Simulation summary

[r2SCAN+rVV10] monoclinic (P21/c) ZrO2 with Sr on 3.12% of the cation sites, compensating vacancies on 1.56% of the O sites and uncompensated vacancies on 3.12% of the O sites, stress-free, one quasi-random Zr31SrO61 cell: mass density = 5.763 g/cm3, effective frequency of the polar phonons = 346 cm^-1
[DFT-PBEsol] amorphous Co35Al65 (a-Co35Al65), melt-quenched, ferromagnetic initial moments (remark: a learned potential made the glass): mass density = 4.78 g/cm3
[rev-vdW-DF2] solid Fe(C13H21)(P5) (C13H21 has SMILES CC(C)(C)c1cc[c-](C(C)(C)C)c1), molecular crystal, space group Pca21, 4 formula units per primitive cell, an ordered model of a disordered crystal: ρ = 1.512 g/cm3, smallest unit cell dimension = 6.528 Å, second-longest unit-cell edge = 14.017 Å, largest lattice constant = 18.624 Å
[DFT-PBEsol] cubic Ta (space group Im-3m), randomly distributed I_Ta substitutional defects, 6.0 for every 100 atomic sites of the perfect crystal: ρ = 16.6 g/cm3, relative volume difference from the pristine crystal with the same number of sites (uncertain by 0.5 percentage points or more) = 1.6 %